First-principles data

Task: estimate the DFT (LDA) result for NiTi3Si4 in Pm (+1% uniaxial strain along [010]).
Answer: V/N 13 A^3/atom

Q: What does DFT-PBEsol give for Nb2CN in Fd-3m (remark: doubtful)?
A: The relative energy vs. R-3m ordering is 3.786 meV/atom.

Q: What does SevenNet-0 (machine-learned potential) give for MnCuS2 in R-3m (remark: not the ground state)?
A: The V/N is 15 A^3/atom.

Task: estimate the DFT (r2SCAN) result for ZnO in P4/mmm (-1.2% biaxial strain in the (001) plane) (remark: doubtful: the gap is so narrow that the bands may be crossed or inverted).
Answer: computed direct band gap 2.854 eV
Experiment gives unstrained ZnO (wurtzite, P63mc) a band gap of 3.4 eV (300 K).

Task: estimate the HSE03 result for ordered Hf0.5Ti0.5S2 in P-3m1 (+1.2% uniaxial strain along [0001]).
Answer: computed bandgap 0.8 eV

Q: What does DFT-PBEsol give for FeCaBaH6 in F-43m?
A: The E_f is -0.5 eV per atom.

Task: estimate the TPSS result for ZrAl2PbO6 in R32.
Answer: V/N 10 A^3/atom

Q: What does DFT-PBEsol give for Lu2GaAlO6 in Cm (remark: doubtful)?
A: The hole eff. mass (directional harmonic avg.) is 1.074 m_e.

Q: What does DFT (LDA) give for InF3 in Pm-3m?
A: The effective mass of electrons is 0.40 m_e.

Task: estimate the r²SCAN+D3(BJ) result for H in Cmmm (remark: doubtful).
Answer: cell parameter a 3.261 Å, unit-cell parameter b 5.363 Å and cell parameter along the c axis 3.109 Å

Q: What does revTPSS give for Sr2ScNbO6 in I4/m?
A: The V/N is 13 A^3/atom.

Q: What does DFT-PBEsol give for ScCu2GaO4 in P-3m1 (-1.6% uniaxial strain along [0001])?
A: The average transverse strain is 0.621 %.

Task: estimate the DFT (LDA) result for ordered Ba0.5Sr0.5HfO3 in Amm2.
Answer: V/N 14 A^3/atom

Task: estimate the DFT-PBEsol result for ordered Ta0.5Nb0.5PO5 in Pm.
Answer: E_f -2.1 eV per atom

Q: What does DFT-PBEsol give for AlIn2N2As in Pm?
A: The DOS near EF (about ±0.4 eV) is 0.117 states/eV per atom.

Task: estimate the DFT (LDA) result for ordered In0.5Al0.5Sb in P3m1 (remark: without LO-TO splitting).
Answer: highest optical phonon frequency at Γ 312 cm^-1